Computed values

## CH2CHC on Ir(111)
rev-vdW-DF2 results
minimum adsorbate–surface C–Ir distance: 1.99 Å
maximum C–C bond distance in the adsorbate: 1.50 Å
d(C–H) in the adsorbate: 1.10 Å